DFT results

amorphous oxide of Ga and Zn in the atomic ratio 5:1, Ga atom (bonded to 4 O at 1.81 to 1.87 Å), defect-free, quenched sample 1
functional: r²SCAN with semicore states
remark: such values missed their lab check; a learned potential made the glass; the sign means little, as η is near 1
NQCC C_Q for Ga-71: -12.2 MHz

amorphous Al2O3 with 7.2 OH per nm², reaction O-[C3H9Si]* + Mo(NMe2)4 → O-Mo(NMe2)3* + [C3H9Si]NMe2 (Mo(NMe2)4 = tetrakis(dimethylamido)molybdenum) at a full inhibitor layer of (dimethylamino)trimethylsilane (bound by SiMe3(NMe2) + H* → SiC3H9* + C2H7N; 2.7 per nm²), 1.11 nm² cell, gas at 10 Pa
functional: transition-state theory on optB88-vdW//r²SCAN+rVV10
remark: not checked against measurements; one patch of a glass that a learned potential made; the slab has a lower form; with estimated vibrations
log10 of the site-normalised net rate (s⁻¹) at 150 °C, parallel reactions not considered: -23.1
log10 of the site-normalised net rate (s⁻¹) at 250 °C, parallel reactions not considered: -19.7
log10 of the site-normalised net rate (s⁻¹) at 350 °C, parallel reactions not considered: -17.4

gas-phase ion-pair formation e⁻ + PdCp(NH2) → Pd(NH2)⁺ + Cp⁻ + e⁻
functional: PBE0-D3(BJ)//ωB97X-D3(BJ)
remark: not checked against measurements
thermochemical reaction threshold ΔE(0 K): 8.22 eV

gaseous iPrCpH, name: 1-isopropylcyclopentadiene
functional: CCSD(T)//ωB97X-D3(BJ)
IP_vert: 8.26 eV
adiabatic ionization energy (AIE): 8.01 eV

CH$_3$C(CH$_3$)O(a) → CH$_3$CCH$_3$(a) + O(a) on the Si-terminated (111) face of TiSi$_2$, Strukturbericht C54
functional: harmonic transition-state theory on r²SCAN+rVV10//rev-vdW-DF2
remark: the same calculation in rev-vdW-DF2 missed its lab check on barriers
base-10 logarithm of the forward reaction rate constant in s⁻¹ at 200 °C: 8.2
base-10 logarithm of the forward reaction rate constant in s⁻¹ at 300 °C: 9.1
base-10 logarithm of the forward reaction rate constant in s⁻¹ at 400 °C: 9.7
log10 of the reverse reaction rate per site in s⁻¹ at unit coverages and 300 °C: 3.3
log10 of the reaction probability per incident gas molecule at 300 °C: -0.1

TS of the protolysis AlH(CH$_3$)$_2$(g) + H$_2$O$_2$(g) → Al(CH$_3$)$_2$(OOH)(g) + H$_2$(g), singlet path
functional: ωB97X-D3(BJ)
magnitude of the imaginary wavenumber: 1099 cm⁻¹
d(Al–H) of the additional bond between the reactants: 1.83 Å
Mayer bond order for the additional inter-reactant Al-H bond: 0.19
Hirshfeld charge of the first reactant fragment: 0.02 e

clean Si(001)-2×1, with its top layer of Ge, reaction As (adatom) + Ge (top layer) → As (top layer) + Ge (adatom) (an adatom's exchange into the top layer), 2.36 nm² cell
functional: RPBE//r²SCAN+rVV10
remark: not checked against measurements
barrier height: 0.64 eV
barrier for the reverse reaction: 0.97 eV

octafluorocyclobutane adsorbed on bare Ru(0001), coverage 0.99 per nm², intact
functional: vdW-DF2
remark: the same calculation in r2SCAN+rVV10 missed its lab check
electronic adsorption energy ΔE$_{ads}$, exothermic negative: -0.32 eV